Simulation summary

TiCrC$_2$ (space group #166), neutral Cr-site vacancy ($\mathrm{V_{Cr}}$), 28-atom cell, from the pure elements; PET-OMat-S (machine-learned potential); ΔE$_f$: 4.4 eV
TaMoS2Te2 (space group P-6m2), Br substituting for Te, 1 in 8; PBE+D3(BJ); lattice parameter a: 3.313 angstrom; c lattice constant: 13.17 angstrom; average of the 3 shortest interatomic distances from the doping site: 2.626 angstrom; change in cell volume per atom: 1.263 %
Bi$_2$Sb$_2$SeTe$_5$, freestanding sheet; r2SCAN (remark: doubtful); CBM depth below vacuum: 4.4 eV
Sc$_2$InGaO$_6$ (space group #146), neutral Sc-site vacancy ($\mathrm{V_{Sc}}$) (site 1 of 2), 40-atom cell; PBEsol; mean outward relaxation of the nearest neighbours around the defect: 0.229 angstrom; maximum atomic displacement in the host lattice: 0.364 angstrom
β-tin, (100) surface, 5.9 Å film; LDA; mean density of states in a window of roughly ±0.2 eV centred on E$_F$: 0.660 states/eV per atom
Mg3ZnSn2Si2O12 (space group R3); RPBE; electron effective mass: 0.34 mₑ
Mn$_3$Ir (space group #194); PBEsol; atomic volume: 11 Å3/atom
SnPtSe4 (space group P2/m), As substituting for Se (next to 1 Pt and 2 Sn), 1 in 16; rev-vdW-DF2; mean density of states in a window of roughly ±0.4 eV centred on E$_F$: 0.239 states/eV per atom
WRuO$_4$ (space group #65), (100) surface, 13.5 Å film; PET-MAD-S 1.6 (machine-learned potential); surface energy: 1.5 J/m²
fcc ytterbium, (001) surface, 10.7 Å film; LAK; WF: 2.7 eV [experimental value: Yb (Fm-3m): work function = 2.6 eV]
InGaAlSb$_3$ (space group #156), (11$\bar{2}$0) surface, 6.7 Å film; PBEsol (remark: doubtful); WF: 4.7 eV
Sn$_2$GeSi$_5$ (space group #160); r²SCAN+SOC; mean density of states in a window of roughly ±0.4 eV centred on E$_F$: 0.042 states/eV per atom
MgZnO$_2$ (space group #156); MACE-MPA-0 (machine-learned potential); C44: 40.90 GPa; Poisson's ratio (Voigt–Reuss–Hill average): 0.346; v$_L$ (polycrystal): 6.678 km/s; v$_t$ (polycrystal): 3.244 km/s; Θ$_D$ (elastic): 470.6 K
Ca$_4$In$_4$SbAs$_3$ (space group #160), neutral Ca-site vacancy ($\mathrm{V_{Ca}}$) (site 2 of 2), 24-atom cell, from the pure elements; RPBE (remark: doubtful: it includes the strain energy of another functional's geometry); ΔE$_f$: 2.3 eV
TiNbGe4 (space group F222); SevenNet-0 (machine-learned potential); atomic volume: 16 Å3/atom
SrAgAs (space group P63/mmc), (11-20) surface, 8.9 Å film; revPBE+D3(BJ); CBM depth below vacuum: 3.2 eV
CdI2-type hafnium diselenide, freestanding sheet, 2 layers; LDA; ionisation energy: 5.6 eV
MoRu$_2$Al (space group #225), In dopant on an Al site ($\mathrm{In_{Al}}$), 1 in 8; AM05 (remark: doubtful: it includes the strain energy of another functional's geometry); substitutional energy: 1.9 eV
wurtzite CdSe (space group P63mc), (10-10) surface, 11.1 Å film; rVV10; CBM depth below vacuum: 4.6 eV [experimental value: CdSe (hexagonal, P63mc): electron affinity = 4.95 eV]
InGaSeTe (space group #160), freestanding sheet, 2 layers; PBE+D3(BJ); cleavage energy: 0.3 J/m²
Ni$_3$Cu$_2$Al$_5$ (space group #123); PBE; lowest optical-branch frequency at the BZ center (negative for an imaginary mode): 87.98 cm⁻¹
BAl$_2$InSb$_2$As$_2$ (space group #38); PBEsol; formation energy from the elements: 0.1 eV/atom
Mg2TiSiO6 (space group R3), Ga substituting for Si, 1 in 4; MACE-MPA-0+D3(BJ) (machine-learned potential); substitutional energy: 3.4 eV
TiFeS2 (space group P-3m1); LAK (remark: doubtful); net magnetic moment μ: 0.6 μB per atom